Simulation summary

According to B2GP-PLYP-D3(BJ)//ωB97X-D3(BJ), the gas-phase dissociative ionization e⁻ + AlPhCl2 → AlCl2⁺ + Ph + 2 e⁻ (remark: not checked against measurements) has a 0 K thermochemical limit for the reaction of 11.89 eV.

At the B2GP-PLYP-D3(BJ)//ωB97X-D3(BJ) level, the electron-induced dipolar dissociation of gaseous ZnHF into H⁻ and ZnF⁺ (remark: not checked against measurements) shows a 0 K thermochemical limit for the reaction of 12.28 eV.

According to PBE0-D3(BJ)//ωB97X-D3(BJ), the gas-phase ion-pair formation e⁻ + RuCp(CO)2 → Ru(CO)2⁺ + Cp⁻ + e⁻ (remark: not checked against measurements) has a 0 K thermochemical limit for the reaction of 9.78 eV.

At the r2SCAN-D4//ωB97X-D3(BJ) level, the gas-phase dissociative electron attachment e⁻ + GeH2(OMe)2 → GeH(OMe)2 + H⁻ (remark: not checked against measurements) shows a 0 K thermochemical limit for the reaction of 2.66 eV.